First-principles data

bare cubic TaN(100), distorted, surface Ta atom (bonded to 5 N, and to In of the adsorbate; 0.7 Å below the adsorbate-free surface's top heavy atom) beside reacted InCl3 (split into Cl2In (on Ta) and Cl (on Ta)), coverage 0.65 per nm² | PBEsol ΔSCF on r2SCAN+rVV10 geometries (remark: its lab check passed, but had no case like this; the thin slab distorts; the surface is metastable, as it has a lower form; the slab is probably too thin, so it may be 0.4 eV off; other products may be lower) | Ta 4f7/2 chemical shift referenced to the substrate's own Ta 4f7/2 line: -0.24 eV